First-principles data

compound	symmetry	case	method	remark	result
gaseous dicarbonyl(cyclopentadienyl)(ethyl)ruthenium (RuCpEt(CO)2)	-	C atom (bonded to 2 H, C and Ru), isolated molecule	r2SCAN on r2SCAN+rVV10 geometries	-	C Bader charge (ground state) -0.14 e; Bader charge on core-ionised C, counting the hole's positive charge -1.06 e
4H-SiC	P63mc	Ca on Si's site, 4H polytype, quasi-cubic (k) Si site, charge -2, no free-carrier scattering, 1e20 defects/cm³, averaged over directions	r2SCAN + T-matrix and Boltzmann transport	this method missed its lab check on dopants that give free carriers	phonon thermal conductivity at 300 K with the defect's mass mismatch but unchanged force constants 371 W/(m K)